DFT results

Calculations on BaSr2S3 (space group Immm) with GGA-PBEsol yield a mean atomic volume of 29.8 A^3/atom.
Calculations on SiSn (space group P63mc) (at 4 GPa) with PBE0@PBE yield a calculated direct band gap of 1.523 eV.
With GGA-PBEsol, we obtain for HfPtPdCu intermetallic (space group I-4m2) (+1.6% biaxial strain in the (001) plane) a calculated band gap Eg of 0.00 eV.
Experimentally, unstrained BeO (wurtzite, P63mc) has a band gap of 10.59 eV. Calculations on the beryllium oxide BeO (space group P42/mnm) (+1% uniaxial strain along [001]) with r²SCAN0 yield a calculated band gap Eg of 10.29 eV.
Calculations on the potassium thallium copper chloride KTlCu2Cl4 (space group I222) with r²SCAN yield an electron effective mass of 4.83 m₀.
Calculations on Ru2W2CN (space group I-4m2) with HSE yield a calculated band gap Eg of 0.00 eV.
Measurements on unstrained La3TaO7 (orthorhombic weberite, Cmcm) find a band gap of 4.6 eV. Calculations on weberite-type La3TaO7 (+0.5% uniaxial strain along [100]) with HSE yield a calculated direct band gap of 5.125 eV.
With GGA-PBEsol, we obtain for Ta3Mn3Ir3Al2Tl (space group Imm2) (-1.5% biaxial strain in the (001) plane) a min. optical phonon freq. at Γ (imag. as negative) of 93.08 1/cm.